First-principles data

Q: What does harmonic transition-state theory on optB88-vdW//rev-vdW-DF2 give for the reaction Al(N(CH3)2)3* → Al(N(CH3)2)2* + N(CH3)2* on Al-terminated θ-CuAl2(001) precovered with 21.9 Cu per nm² (slab cell with a surface area of 1.83 nm²) (remark: the same calculation in rev-vdW-DF2 missed its lab check on clean surfaces' barriers; the surface itself rearranges; the layer has a lower arrangement that the search missed; the layer rearranges into a lower form than its reference; the layer is metastable; may be too fast, as any rise to the separated fragments isn't counted)?
A: The log10 of the forward rate constant in s⁻¹ (200 °C) is 5.1, the log10 of the forward rate constant in s⁻¹ (300 °C) is 6.5 and the log10 of the forward rate constant in s⁻¹ (400 °C) is 7.5.

Task: estimate the rev-vdW-DF2//r²SCAN+rVV10 result for the etch step (*C)3CH + CF3(g) → (*C)3C• + CHF3(g) (CF3• taking H) on diamond(111), with one H on each top C atom (0.88 nm² cell) (remark: r2SCAN+rVV10 missed its lab check on barriers; semilocal DFT tends to lower or remove radicals' barriers).
Answer: activation barrier (from the adsorbed state) 0.12 eV, transition-state energy (relative to the separated reactants) -0.07 eV, reverse barrier (from the adsorbed products) 0.45 eV and overall barrier (largest rise from any state to a later one, desorption included) 0.28 eV

Q: What does r2SCAN give for a Zn atom (bonded to 4 O at 1.89 to 2.01 Å) in amorphous Ga-Zn oxide (Ga:Zn = 1:1) (defect-free, quenched sample 3) (remark: such values missed their lab check; a learned potential made the glass)?
A: The quadrupole coupling C_Q of ⁶⁷Zn is -18.5 MHz and the field-gradient asymmetry η is 0.10.

Task: estimate the r2SCAN result for an O vacancy near the interface of orthorhombic HfO2(100) on amorphous SiO2 (0.6 Å into the amorphous SiO2 from interface 1, at a site bonded to 1 Hf + 1 Si) (remark: one site in one model; the carrier is trapped on other atoms nearby; not converged with the cell's size; the same calculation in HSE06 missed its lab check).
Answer: effective correlation energy U (charge -1) -0.42 eV

Task: estimate the r²SCAN ΔSCF on r²SCAN+rVV10 geometries result for a Cl atom (bonded to Hf; Cl-Hf 2.37 Å; one of 2 alike) of intact adsorbed HfCl4 on bare Si(111) reconstructed 2×2 with adatoms and rest atoms (surface coverage 0.65 nm⁻²) (remark: its lab check passed, but had no case like this; the real surface's full reconstruction is left out; partly dissociated, with a bond stretched by over 18%; at best metastable, as a reacted form is lower).
Answer: core-level Cl 2p3/2 binding energy (from the vacuum level of the adsorbate-free surface, calibrated to one measured line) 203.52 eV

Q: What does PBEsol give for random substitution of aluminum by zirconium in ruthenium monoaluminide (Pm-3m) (6% of Al sites, equivalent to 2.8 per 100 total lattice sites)?
A: The density is 8.14 g/cm³ and the volume change from the perfect crystal with as many sites (uncertain by 0.5 points or more) is 1.8 %.

Q: What does r²SCAN + harmonic transition-state theory on rescaled RPBE geometries and vibrations give for interstitial boron (B<sub>i</sub>) diffusion in nickel (Fm-3m) (FM order, B<sub>2</sub>H<sub>6</sub>/H<sub>2</sub> atmosphere with 1 bar of each gas, extrapolated from the dilute limit with compound formation suppressed) (remark: the same calculation in RPBE missed its lab check on diffusivities; this functional tends to overestimate metals' moments; beyond the dilute limit, so only a formal value)?
A: The log10 of the permeability in atoms/(m s) (100 °C) is 1.5, the log10 of the permeability in atoms/(m s) (400 °C) is 13.5 and the log10 of the permeability in atoms/(m s) (800 °C) is 19.2.

Task: estimate the HSE06 result for an O-vacancy–2F complex near the interface of an Al<sub>2</sub>O<sub>3</sub> overlayer on In<sub>0.5</sub>Ga<sub>0.5</sub>As(110) (in amorphous Al<sub>2</sub>O<sub>3</sub>, 0.3 Å from interface 1, where Al<sub>2</sub>O<sub>3</sub> meets the top (110) surface of In<sub>0.5</sub>Ga<sub>0.5</sub>As) (remark: one site in one model; includes a wider rearrangement of the stack; not checked against measurements).
Answer: passivation reaction energy (negative if exothermic) exchanging atoms with F2 molecules (Fermi level at mid-gap of In0.5Ga0.5As) -7.69 eV and passivation reaction energy (negative if exothermic) from 2 HF, releasing H2 (Fermi level at mid-gap of In0.5Ga0.5As) -1.88 eV

Task: estimate the r²SCAN+rVV10 result for the removal of one surface atom as AuF(g) on initially unpassivated gold (111) surface with fluorine adsorbed to an areal density of 3.4 atoms/nm² (0.87 nm² slab cell) (remark: not checked against measurements; an upper bound).
Answer: removal energy (at the easiest site found, with any ligands taken from the surface) 4.06 eV

Q: What does r²SCAN ΔSCF give for a Zn atom (with a share of the trapped electrons; neighbours O at 1.96, 1.96 and 2.19 Å; nearest metal Ga at 2.51 Å; 1.58 Å from the defect) at an O vacancy holding one H (charge -1; as H on metal; the missing O was bonded to 1 Ga and 2 Zn; nearest metals Zn at 1.6 Å, Ga at 1.7 Å, Zn at 2.1 Å, Zn at 3.2 Å and Ga at 3.3 Å) in amorphous In-Ga-Zn oxide (In:Ga:Zn = 1:1:2) (remark: not checked against measurements; a learned potential made the glass; it may ionize in a larger cell; metals trap two of the electrons, and in HSE06 such forms are almost never as stable as charge +1; without the cell's charged background, about 0.2 eV higher per unit of positive charge)?
A: The core-level Zn 2p binding-energy shift (relative to its element's mean in the defect-free film) is -0.43 eV.

Task: estimate the HSE06 ΔSCF on r²SCAN+rVV10 geometries result for a Cu atom (in C5HCuF6O2; bonded to 2 O, and to O of the surface) of the adsorbed product of the step O-H* + Cu(hfac)2 → O-Cu(hfac)* + Hhfac on α-cristobalite SiO<sub>2</sub>(101) slab with single (Q3) silanols at a coverage of 4.9 nm⁻² (surface coverage 0.61 nm⁻²) (remark: not checked against measurements; the product may have lower forms; less sure, as electrons probably drifted into a level that the hole pulls down; about the mean of a spin-split line; functionals disagree widely; less sure for a transition metal in a compound).
Answer: core-level Cu 2p3/2 binding-energy shift (relative to Cu bonded to 2 O and 2 C in gaseous Cu(hfac)(vtms)) 0.75 eV

Task: estimate the HSE06 result for carbon on the silicon site near the interface of SiO<sub>2</sub> with the polar faces of 4H-SiC (model 3) (6.4 Å into the 4H-SiC from interface 2, the C face, (000-1), of 4H-SiC against SiO2, at a site bonded to 4 C, Fermi level at the VBM of 4H-SiC, against graphite and Si) (remark: one site in one model; not checked against measurements).
Answer: formation energy (charge 0) 3.97 eV

Task: estimate the HSE06 result for a scandium–vacancy defect pair (ScMg–VMg) in magnesia (Fm-3m) (charge +2, spin 3/2, about C2v symmetry, nucleus: O with 5 Mg at 2.09 to 2.20 Å, 2.97 Å from the atom with the most spin, mean of 2 alike).
Answer: net p spin on the atom (in its PAW sphere) 0.452 electrons

Q: What does optB88-vdW//rev-vdW-DF2 give for the reaction SiHF2* → SiHF* + F* on Ir(100) (remark: the same calculation in rev-vdW-DF2 missed its lab check; only an estimate, as no saddle converged; further bonds break past the saddle)?
A: The activation barrier from the adsorbed reactant is 0.77 eV.

Q: What does BEEF-vdW on rev-vdW-DF2 geometries give for an ordered monolayer of the carboxylic acid C13H23F3O2 (R-COOH → RCOO* + H*, R = 12,12,12-trifluorododecyl, H* on a surface anion) on bare rutile TiO2(110) (3.49 molecules per nm², 2 per cell) (remark: this kind of calculation missed its lab check; sensitive to the slab's thickness; such changes were mostly too negative)?
A: The change in work function on coating (the step in the vacuum level, with no band bending) is -0.52 eV.

Task: estimate the PBEsol result for Ni-site Ru at the Σ11 symmetric tilt grain boundary with (113) boundary plane and [1-10] tilt axis in fluorite NiSi<sub>2</sub> (one impurity atom per 0.72 nm²) (remark: not checked against measurements).
Answer: segregation energy from a substitutional site in bulk NiSi2 (negative if bound) (most stable site) -0.17 eV

Task: estimate the HSE06 ΔSCF on r²SCAN+rVV10 geometries result for a C atom (bonded to 2 H, C and S) of intact adsorbed EtSH on clean GaN(10-10) surface (surface coverage 1.01 nm⁻²) (remark: its lab check passed, but had no case like this; at best metastable, as a reacted form is lower).
Answer: core-level C 1s binding energy (from the vacuum level of the adsorbate-free surface, calibrated to one measured line) 291.17 eV

Q: What does PBEsol on HSE06 geometries give for a calcium dopant on a gallium site (CaGa) in beta-gallia (C2/m) (charge 0, spin 1/2, on the Ga site with 6 O at a mean 2.00 Å, about C1 symmetry, nucleus: O with 3 Ga at 1.86 to 1.95 Å, 2.77 Å from the atom with the most spin)?
A: The isotropic ¹⁷O hyperfine coupling a is -4.65 MHz, the axial ¹⁷O hyperfine coupling b (A∥ = a + 2b) is -10.0 MHz, the quadrupole coupling eQVzz/h of ¹⁷O is 5.98 MHz and the net spin on the atom (in its Voronoi cell) is 0.062 electrons.

Task: estimate the RPBE ΔSCF on r²SCAN+rVV10 geometries result for a C atom (bonded to 3 H and N; one of 4 alike) of intact adsorbed Mo(NtBu)2(NMe2)2 on bare Ru(0001) slab (surface coverage 0.63 nm⁻²) (remark: not checked against measurements; partly dissociated, with a bond stretched by over 18%).
Answer: core-level C 1s binding-energy shift (relative to C bonded to 3 H and N in gaseous Mo(NtBu)2(NMe2)2, after adding the adsorbate-free surface's work function) -0.66 eV

Q: What does rev-vdW-DF2 give for the band of the symmetric N-H stretch of NH2 bonded to Hf (the lower in wavenumber of 2 such; one mode per cell) at the reacting site before the step N-HfCl(NH2)2* + NH3 → N-Hf(NH2)3* + HCl (earlier: HfCl4 binds at N-H and loses Cl as HCl, then NH3 replaces the grafted group's Cl with NH2, releasing HCl (twice)) on (0001) face of beta-Si<sub>3</sub>N<sub>4</sub> carrying 6.0 NH<sub>2</sub> sites and 6.0 NH sites per nm² (1.5 nm² per periodic cell) (remark: such values missed their lab check in r2SCAN+rVV10)?
A: The harmonic wavenumber is 3323 cm-1.

Task: estimate the PBEsol result for the band of the bend of OH bonded to In and Zn (the higher in wavenumber of 2 such; one mode per cell) at the reacting site before the step O-H* + O-SiH2(NEt2)* → (O)2SiH2* + HNEt2 (earlier: SiH2(NEt2)2 binds at O-H and loses NEt2 as HNEt2) on a-InGaZnO<sub>4</sub> terminated by OH at an areal density of 6.9 nm⁻² (1.2 nm² per periodic cell) (remark: such values missed their lab check in r2SCAN+rVV10; one small patch, and a learned potential made the glass).
Answer: harmonic wavenumber 905 cm-1

Task: estimate the RPBE result for Cu substituting for Si at the (111) twin boundary in MnP-type NiSi (one solute atom per 1.14 nm²) (remark: not checked against measurements; the cut leaves faces that lie above the crystal's plain ones).
Answer: Rice-Wang change in the work of separation per solute atom (negative if embrittling) (solute at its most stable site on either fracture surface) -0.66 eV

Q: What does RPBE//rev-vdW-DF2 give for SiH<sub>3</sub>Cl on Si-terminated C54 TiSi<sub>2</sub>(111) with preadsorbed N(CH<sub>3</sub>)<sub>2</sub> (3.7 nm⁻²) (slab cell with a surface area of 1.36 nm²) (remark: the same calculation in rev-vdW-DF2 missed its lab check on clean surfaces; an adsorbed state may be short-lived; it may split as it lands; a pose with a barely broken bond is lower)?
A: The change in adsorption energy from the clean surface (positive if weaker) is 0.04 eV.

Task: estimate the HSE06 result for W on Ga's site in zinc-blende GaP (F-43m) (charge +1, spin 1, about Td symmetry, nucleus: W with 4 P at 2.36 Å, part of the defect and with the most spin) (remark: transition-metal guests' couplings missed their lab check; much of the isotropic part may be the PAW potential's error; the PAW potential made test molecules' isotropic parts too large; the orbital term is left out, and may be large; the isotropic part lacks core polarization; in a test radical the isotropic part was over 25% off the all-electron value).
Answer: isotropic ¹⁸³W hyperfine coupling a -55.5 MHz